ZrCl4 adsorbed on fluorinated β-Ga2O3(010), with 2.9 terminal F and 8.7 bridging F per nm², coverage 0.73 per nm², intact by RPBE-D3//r2SCAN+rVV10 (remark: not checked against measurements; the surface is metastable, as it has a lower form; a bond of the surface opens) -> electronic adsorption energy ΔE_ads, exothermic negative -0.91 eV
an isolated pair of neutral He and Cr atoms, lowest electronic state found, relative to the separate atoms by scalar-relativistic PBE0 (remark: not checked against measurements) -> energy relative to the separated atoms at R = 0.05 Å 9666.3 eV, energy relative to the separated atoms at R = 0.07 Å 6129.4 eV, energy relative to the separated atoms at R = 0.1 Å 3634.1 eV, energy relative to the separated atoms at R = 0.125 Å 2567.2 eV, energy relative to the separated atoms at R = 0.15 Å 1909.2 eV, energy relative to the separated atoms at R = 0.2 Å 1154.5 eV
HZO (HfZrO4) [Cmmm], interstitial Na atom by r2SCAN (remark: this charge state isn't settled) -> distance between Na and its nearest neighbor O in the -1 charge state 2.05 Å
zinc-blende GaAs [F-43m], Mo on Ga's site, charge +1, 2 unpaired electrons, no free-carrier scattering by PBEsol (partly with r2SCAN force constants) + T-matrix and Boltzmann transport (remark: the same calculation in r2SCAN missed its lab check on dopants that give free carriers; the defect's scattering is probably a little low; leaves out scattering by the defect's spin or reorientation; from a small supercell, whose images affect the defect strongly) -> number density of defects degrading the 300 K lattice thermal conductivity by 10% 2.2e+19 cm^-3, number density of defects degrading the 300 K lattice thermal conductivity by 50% 3.5e+20 cm^-3
the gas-phase reaction Sc(OMe)3 + H2O → Sc(OH)(OMe)2 + MeOH by ωB97M(2)//PBE0-D3(BJ) (remark: not checked against measurements) -> reaction enthalpy ΔHr at T = 298 K 7.8 kJ/mol
H2 on C2H5-precovered Ru(0001) (5.9 C2H5/nm²), simulation cell of 1.02 nm² in the surface plane by r2SCAN+rVV10//rev-vdW-DF2 (remark: the same calculation in rev-vdW-DF2 missed its lab check on clean surfaces; a stray imaginary mode, so a lower structure may lie near; an adsorbed state may be short-lived; it may split as it lands; it binds differently on the clean surface) -> change in E_ads with respect to the pristine surface (positive = less strongly bound) 0.63 eV
fifth intermediate in the aqueous cleavage of the Si-O bond of Si(NH2)2(OH)-OSiH3 (a cluster model of silicon oxynitride) by HF with H3O⁺, 3 further explicit waters, etchant at 1 mol/L, its parts already together, associative path; at this point: adduct by ωB97M-V/SMD//B3LYP-D4 -> Wiberg bond index of the Si–O bond to the leaving group 0.41, q_IAO(central Si) 1.84 e, charge of the departing O atom in the intrinsic atomic orbital basis -0.85 e, bond order (Wiberg) of the new Si–F linkage 0.49
isolated slab with 12 metal-atom layers built from bulk Fm-3m ZrO2 in the (110) orientation, adsorbate-free, no symmetry breaking allowed by PBEsol on r2SCAN+rVV10 geometries (remark: not checked against measurements; keeps its phase only while its symmetry is held) -> specific surface energy (mean of both faces) 1.42 J m⁻², energy with respect to the bulk monoclinic (P21/c) phase 411.8 meV per cation, magnitude of the vacuum-level offset between the two faces 0.00 eV
melt-quenched amorphous InGaZnO4 (quench rate 3 K/ps), Zn atom (bonded to 4 O and 1 H; to 4 O without the defect; 2.16 Å from the defect) at an O vacancy holding one H (charge -1; as H on metal; the missing O was bonded to 2 In, 1 Ga and 1 Zn; nearest metals Zn at 1.7 Å, Ga at 1.7 Å, In at 2.0 Å, In at 2.3 Å and Zn at 3.2 Å) by HSE06 on r2SCAN geometries (remark: such values missed their lab check; a learned potential made the glass; it may ionize in a larger cell; metals trap two of the electrons, and in HSE06 such forms are almost never as stable as charge +1) -> ⁶⁷Zn quadrupolar coupling constant C_Q -19.9 MHz
gaseous MoF3Cl2, name: dichlorotrifluoromolybdenum by B2GP-PLYP-D3(BJ)//ωB97X-D3(BJ) (remark: not checked against measurements) -> ionisation energy (vertical) 9.57 eV, AIE 9.36 eV, vertical EA 3.04 eV, EA_ad 3.57 eV, VDE of the anion 3.93 eV
initially bare Ir(111), after adsorbing 5.2 N per nm², 0.76 nm² cell by r2SCAN+rVV10 -> no. of broken back bonds (whole cell) 0.0
gaseous ScH(NHMe)2⁺, doublet, rearranged, cation of: hydridobis(methylamido)scandium by ωB97X-D3(BJ) -> minimum internuclear distance r_min(Sc–N) 1.913 Å
clean Si(111)-2×2 with adatoms, band of the rock of SiH3 bonded to Si (2 modes per cell) at the reacting site after the step SiH4(g) → SiH3* + H* (at an adatom and the nearest rest atom (bare Si and bare Si)), lateral cell size 1.5 nm² by rev-vdW-DF2 (remark: not checked against measurements; the product may have lower forms) -> infrared intensity per cell for polarization perpendicular to the surface 0.0 km/mol
CoCp2 adsorbed on β-Si3N4(0001) with 6.0 NH2 and 6.0 NH per nm², undissociated, 0.67 molecules/nm² by ωB97M-V//r2SCAN+rVV10 (remark: not checked against measurements) -> electronic adsorption energy ΔE_ads, exothermic negative -0.58 eV
dehydrated a-SiO2 surface carrying free OH groups (1.4 per nm²) alongside strained, exposed Si atoms, N atom (in C2H6N; bonded to 2 C, and to Si of the surface) of reacted ZrCp(NMe2)3 (split into C9H17N2Zr (on O) and C2H6N (on Si)), θ = 0.69 nm⁻² by HSE06 ΔSCF on r2SCAN+rVV10 geometries (remark: its lab check passed, but had no case like this; one small patch, and a learned potential made the glass; the surface is metastable, as it has a lower form; other products may be lower) -> EB(N 1s) (adsorbate-free surface E_vac = 0, calibrated to one experimental line) 404.22 eV
AlN(0001), with three F for every four top Al atoms, Cl atom (bonded to Hf, and to Al of the surface; one of 2 alike) of intact adsorbed HfCl4, coverage 1.00 per nm² by r2SCAN on r2SCAN+rVV10 geometries (remark: the slab has an unscreened polarization field; a bond of the surface opens) -> Bader effective charge of chlorine in the ground state -0.70 e, Bader charge of Cl with the core hole (hole charge included) 0.02 e, number of electrons gained by the adsorbate on core-hole formation from Bader analysis, which overestimates the charge transfer 0.15
zinc-blende SiGe [F-43m], H-P pair (H_i–P_Ge), an ordered alloy, charge 0, C3v symmetry, local vibrational mode: the 2nd highest of 4, a bend or wag of H across its bond to Si, 2-fold degenerate by r2SCAN -> harmonic wavenumber ν̃ 819 cm⁻¹, ω_harm (64-site cell, 1 k-point) 789 cm⁻¹, harmonic vibrational frequency of the deuterated defect (H → D) 584 cm⁻¹
gas-phase reaction InMe2(StBu) → InMe2(SH) + Me2C=CH2 by CCSD(T)//PBE0-D3(BJ) (remark: not checked against measurements) -> one-step enthalpic barrier at 298 K 248.5 kJ/mol
amorphous In-Ga-Zn oxide (In:Ga:Zn = 5:1:3), O atom (bonded to 2 In and 2 Zn; to 2 In and 3 Zn without the defect; 2.72 Å from the defect) at an O vacancy holding one H (charge -1; as H on metal; the missing O was bonded to 3 In and 1 Zn; nearest metals In at 1.9 Å, Zn at 2.3 Å, In at 2.3 Å, In at 2.5 Å and In at 3.7 Å) by HSE06 on r2SCAN geometries (remark: such values missed their lab check; a learned potential made the glass; it may ionize in a larger cell; metals trap two of the electrons, and in HSE06 such forms are almost never as stable as charge +1) -> ¹⁷O quadrupole coupling constant (C_Q) 1.66 MHz
iridium monosilicide (IrSi) [Pnma], Ir on Si's site paired with one Si vacancy by r2SCAN (remark: this method missed its lab check on diffusion in compounds; the perfect crystal would probably distort at 0 K; a lower path may exist; the crystal distorts easily, so it may depend on the cell) -> energy barrier for migration in the a direction, Em 1.66 eV, migration barrier along the a axis relative to the lowest metastable state on the path 1.63 eV, migration barrier along c 1.66 eV, diffusion barrier along [001] with the lowest metastable state along the pathway as the energy zero 1.63 eV
gas-phase dissociation RuCpH(CO)2 → RuCpH(CO) + CO by r2SCAN-D4//ωB97X-D3(BJ) (remark: not checked against measurements) -> D_0 2.74 eV
tantalum mononitride (TaN) [P-6m2], F trapped at a vacancy of N, 6 Ta and 8 N around the fluorine atom by r2SCAN -> ħω_min of the three F normal modes (frozen host) 38 meV, second-lowest of the three local vibrational mode energies of F (host atoms fixed) 39 meV, highest vibrational mode energy ħω of F (host atoms fixed) 39 meV
zinc-blende aluminum arsenide, interstitial H atom, 1×10²⁰ cm⁻³ of defects in the -1 charge state, neglecting phonon-carrier scattering by PBEsol (partly with r2SCAN force constants) + T-matrix and Boltzmann transport (remark: the same calculation in r2SCAN missed its lab check on dopants that give free carriers; the defect's scattering is probably a little low) -> mean defect-induced phonon scattering rate at 0.5 THz 0.026 ns⁻¹, mean defect-induced phonon scattering rate at 1 THz 0.60 ns⁻¹, mean defect-induced phonon scattering rate at 1.5 THz 13 ns⁻¹, mean defect-induced phonon scattering rate at 2 THz 88 ns⁻¹, mean defect-induced phonon scattering rate at 3 THz 62 ns⁻¹, mean defect-induced phonon scattering rate at 4 THz 54 ns⁻¹
BPSG with an atomic ratio B:P:Si = 3:2:14 (modeled as Si28B6P4O75), reaction Si-O + H2O → Si-OH + H-O of one molecule with one Si-O bond, for one representative 1.61 Å Si–O bond, attacked Si coordinated by 4 O, leaving O by 2 Si, Si–O–Si angle 144° by rev-vdW-DF2 on r2SCAN+rVV10 geometries (remark: not checked against measurements; the glass is a bond-switching model; other bonds change too) -> relative energy ΔE of the reactant complex (free gas + empty glass = 0) -0.72 eV
a (110) superlattice of rutile TiO2 and GeO2, 2 and 1 cation planes in turn, stress-free, space group Cmmm, the ideal rutile cell's axes a ≤ b, single domain at 0 K and fixed strain by r2SCAN+rVV10 with PBEsol's Born charges and ε∞ (remark: this method missed its lab check; undoped rutile TiO2 comes out much too soft) -> average total (electronic + ionic) dielectric constant 95.0, static k value (out of plane) 37.8, static dielectric constant along a 55.8, static εr along b 55.8, zero-frequency relative permittivity for E ∥ c 174
4H-SiC [P63mc], Zn on C's site, 4H polytype, hexagonal (h) C site, charge -1, 1 unpaired electron by r2SCAN (remark: rough, as its electronic state depends on the k-points) -> Zn–Si interatomic distance (3 closest Si neighbours) 2.11 Å, Zn–Si stretching force constant for the 3 nearest Si neighbors 14.9 eV/Å², 4th shortest Zn–Si interatomic distance 2.14 Å, k_stretch(Zn–Si) for the 4th nearest Si 12.3 eV/Å²
W(110) slab, initially bare, with F surface coverage of 4.7 atoms per square nanometre, removal of one surface atom as W(g), lateral cell area of 0.85 nm² by r2SCAN+rVV10 (remark: not checked against measurements; an upper bound) -> ΔE_removal at the most favorable site found, with any ligands drawn from the surface 8.74 eV
HNMe2 adsorbed on a free sheet of graphene, undissociated, 0.77 molecules/nm² by r2SCAN+rVV10 -> electronic adsorption energy ΔE_ads, exothermic negative -0.31 eV
amorphous mixed oxide of indium, gallium and zinc in the atomic proportions 2:2:1, hydroxyl's O at interstitial H (charge +1) by r2SCAN with half a core hole (remark: such values missed their lab check; a learned potential made the glass; some sites include a lasting rearrangement of the glass) -> onset energy E_onset of the O K absorption edge at 0.25 Mb (average of 16 site values, 1 eV broadening, calibrated against the measured ZnO peak) 533.71 eV, O K-edge XANES onset energy (minimum across 16 sites, 0.25 Mb cross-section criterion, 1 eV broadening, energy scale aligned with the measured ZnO peak) 532.64 eV, photon energy at which the O K-edge absorption cross-section rises to 0.25 Mb (highest of 16 sites, 1 eV broadening, calibrated on the experimental ZnO peak) 535.08 eV, O K-edge NEXAFS onset scatter (1σ, N = 16 sites) 0.58 eV, mean O K-edge leading-edge position at 0.25 Mb for the 3 sites with 1 Ga and 1 Zn in the first coordination shell (1 eV broadening, calibrated to the experimental ZnO peak position) 534.01 eV, mean O K-edge leading-edge position at 0.25 Mb for the 3 sites with 1 In and 1 Ga in the first coordination shell (1 eV broadening, calibrated to the experimental ZnO peak position) 533.61 eV
rutile phase of TiO2, film orientation: (001), strain: 50% of full match to WO2, space group: I-4, axes: ideal rutile cell with a ≤ b, single domain, temperature: 0 K, fixed strain by r2SCAN+rVV10 with PBEsol's Born charges and ε∞ (remark: this method missed its lab check; undoped rutile TiO2 comes out much too soft) -> average total (electronic + ionic) dielectric constant 128, static out-of-plane permittivity 179, static dielectric constant along a 102, static εr along b 102, zero-frequency relative permittivity for E ∥ c 179
RhSi [Pnma], Si vacancy by PBEsol + dilute-defect thermodynamics with r2SCAN vibrations (remark: the same calculation in r2SCAN missed its lab check on diffusion in compounds) -> lg cd at thermal equilibrium, 400 °C, stoichiometric material, cd per lattice site -16.0, log10 of the equilibrium defect concentration per lattice site at 400 °C with 0.2 at.% excess Rh -7.0, log10 of the equilibrium defect concentration per lattice site at 400 °C with 0.2 at.% excess Si -25.0
WO3(001) (monoclinic, clean surface), ordered monolayer of the sulfonic acid C12H26O3S (R-SO3H → RSO3* + H*, R = dodecyl, H* on a surface anion), areal density 3.69 nm⁻², 2-molecule supercell by rev-vdW-DF2 (remark: this kind of calculation missed its lab check; such tilts were far too large; protons moved, so the layer isn't quite the equation's product) -> avg. tail tilt vs. surface normal 48 degrees